With ωB97M-V//ωB97X-D3(BJ), we obtain for the gas-phase dissociative ionization e⁻ + Sn(NHMe)(NEtMe) → Sn(NHMe)⁺ + NEtMe + 2 e⁻ (remark: not checked against measurements) an E<sub>th</sub> (thermochemical, 0 K) of 9.05 eV.